compound	space group	theory	result
TlO(OH)	Pmn21, orthorhombic	r2SCAN meta-GGA	mean Bader effective charge QB of Tl 1.65 e; mean Bader effective charge QB of O -1.14 e; mean Bader effective charge QB of H 0.62 e
CePtCl6	C2/m, monoclinic	r2SCAN+rVV10	mean Bader effective charge QB of Ce 2.18 e; mean Bader effective charge QB of Pt 0.69 e; mean Bader effective charge QB of Cl -0.48 e
Y5Zn2Al	I4/mcm, tetragonal	r2SCAN meta-GGA	mean Bader effective charge QB of Y 1.30 e; mean Bader effective charge QB of Zn -1.96 e; mean Bader effective charge QB of Al -2.47 e
CrPd9Sn2	P4/mmm, tetragonal	r2SCAN meta-GGA	mean Bader effective charge QB of Cr 1.02 e; mean Bader effective charge QB of Pd -0.31 e; mean Bader effective charge QB of Sn 0.88 e
Zr6Tl2H	Fm-3m, cubic	r2SCAN meta-GGA	mean Bader effective charge QB of Zr 0.70 e; mean Bader effective charge QB of Tl -1.68 e; mean Bader effective charge QB of H -0.81 e
La2CoGe	P21/m, monoclinic	r2SCAN meta-GGA	mean Bader effective charge QB of La 1.17 e; mean Bader effective charge QB of Co -0.99 e; mean Bader effective charge QB of Ge -1.34 e
Rb3Li2ZnF9	P-3m1, trigonal	r2SCAN meta-GGA	mean Bader effective charge QB of Rb 0.91 e; mean Bader effective charge QB of Li 0.92 e; mean Bader effective charge QB of Zn 1.76 e; mean Bader effective charge QB of F -0.70 e
orthorhombic NaClO4	Cmcm, orthorhombic	r2SCAN meta-GGA	mean Bader effective charge QB of Na 0.92 e; mean Bader effective charge QB of Cl 3.38 e; mean Bader effective charge QB of O -1.08 e
BaGaN	Cm, monoclinic	r2SCAN meta-GGA	mean Bader effective charge QB of Ba 1.32 e; mean Bader effective charge QB of Ga -0.60 e; mean Bader effective charge QB of N -0.72 e
Ta6Nb3Ru	P21/m, monoclinic	r2SCAN meta-GGA	mean Bader effective charge QB of Ta 0.16 e; mean Bader effective charge QB of Nb 0.15 e; mean Bader effective charge QB of Ru -1.37 e
BaCuBr3	P21/c, monoclinic	r2SCAN+rVV10	mean Bader effective charge QB of Ba 1.57 e; mean Bader effective charge QB of Cu 0.45 e; mean Bader effective charge QB of Br -0.67 e
Ti3CTe3	P21/m, monoclinic	r2SCAN+rVV10	mean Bader effective charge QB of Ti 1.50 e; mean Bader effective charge QB of C -2.14 e; mean Bader effective charge QB of Te -0.79 e
Pd2AgAu	I4/mmm, tetragonal	r2SCAN meta-GGA	mean Bader effective charge QB of Pd -0.02 e; mean Bader effective charge QB of Ag 0.23 e; mean Bader effective charge QB of Au -0.18 e
Sc5Ni2Pt	I4/mcm	r2SCAN meta-GGA	mean Bader effective charge QB of Sc 1.42 e; mean Bader effective charge QB of Ni -1.93 e; mean Bader effective charge QB of Pt -3.25 e
Zn2GaSiAs4	I-42m, tetragonal	r2SCAN meta-GGA	mean Bader effective charge QB of Zn 0.55 e; mean Bader effective charge QB of Ga 0.74 e; mean Bader effective charge QB of Si 1.30 e; mean Bader effective charge QB of As -0.79 e
AgCu2TaS4	I-42m, tetragonal	r2SCAN meta-GGA	mean Bader effective charge QB of Ag 0.47 e; mean Bader effective charge QB of Cu 0.59 e; mean Bader effective charge QB of Ta 2.03 e; mean Bader effective charge QB of S -0.92 e
Co2PtTe4	Fd-3m	r2SCAN meta-GGA	mean Bader effective charge QB of Co 0.11 e; mean Bader effective charge QB of Pt -0.53 e; mean Bader effective charge QB of Te 0.08 e
La5RuGa2	Pbam	r2SCAN meta-GGA	mean Bader effective charge QB of La 1.07 e; mean Bader effective charge QB of Ru -1.95 e; mean Bader effective charge QB of Ga -1.69 e
La2Sn	I4/mmm	r2SCAN meta-GGA	mean Bader effective charge QB of La 0.80 e; mean Bader effective charge QB of Sn -1.61 e
CuTa2O6	P42/mnm	r2SCAN meta-GGA	mean Bader effective charge QB of Cu 1.32 e; mean Bader effective charge QB of Ta 3.05 e; mean Bader effective charge QB of O -1.24 e
Au2Zn8In	C2/m	r2SCAN meta-GGA	mean Bader effective charge QB of Au -0.91 e; mean Bader effective charge QB of Zn 0.19 e; mean Bader effective charge QB of In 0.28 e
PdCu4Au5	P4/mmm, tetragonal	r2SCAN meta-GGA	mean Bader effective charge QB of Pd 0.05 e; mean Bader effective charge QB of Cu 0.38 e; mean Bader effective charge QB of Au -0.31 e
Tl3Tm2ScS6	C2/m, monoclinic	r2SCAN meta-GGA	mean Bader effective charge QB of Tl 0.62 e; mean Bader effective charge QB of Tm 1.97 e; mean Bader effective charge QB of Sc 1.89 e; mean Bader effective charge QB of S -1.28 e
LiAgNpCl6	P-31c	r2SCAN+U	mean Bader effective charge QB of Li 0.92 e; mean Bader effective charge QB of Ag 0.69 e; mean Bader effective charge QB of Np 2.35 e; mean Bader effective charge QB of Cl -0.66 e
SrAu3Zn2	P6/mmm, hexagonal	r2SCAN meta-GGA	mean Bader effective charge QB of Sr 1.46 e; mean Bader effective charge QB of Au -0.74 e; mean Bader effective charge QB of Zn 0.37 e
V5RhGe2	P-4m2, tetragonal	r2SCAN meta-GGA	mean Bader effective charge QB of V 0.64 e; mean Bader effective charge QB of Rh -1.14 e; mean Bader effective charge QB of Ge -1.04 e
MgPdPt14	P4/mmm, tetragonal	r2SCAN meta-GGA	mean Bader effective charge QB of Mg 1.66 e; mean Bader effective charge QB of Pd 0.18 e; mean Bader effective charge QB of Pt -0.13 e
HBr phase III	-	r2SCAN+rVV10	mean Bader effective charge QB of H 0.20 e; mean Bader effective charge QB of Br -0.20 e
Ca2Pd4Sn3As	P-4m2	r2SCAN meta-GGA	mean Bader effective charge QB of Ca 1.46 e; mean Bader effective charge QB of Pd -0.79 e; mean Bader effective charge QB of Sn 0.22 e; mean Bader effective charge QB of As -0.42 e
In5Ga2Bi2	Cmce, orthorhombic	r2SCAN+rVV10	mean Bader effective charge QB of In 0.23 e; mean Bader effective charge QB of Ga -0.27 e; mean Bader effective charge QB of Bi -0.30 e
NaAmNb4O12	I4/mmm, tetragonal	r2SCAN meta-GGA	mean Bader effective charge QB of Na 0.91 e; mean Bader effective charge QB of Am 2.16 e; mean Bader effective charge QB of Nb 2.93 e; mean Bader effective charge QB of O -1.23 e
MnCo2Pt9	P4/mmm, tetragonal	r2SCAN meta-GGA	mean Bader effective charge QB of Mn 1.13 e; mean Bader effective charge QB of Co 0.79 e; mean Bader effective charge QB of Pt -0.30 e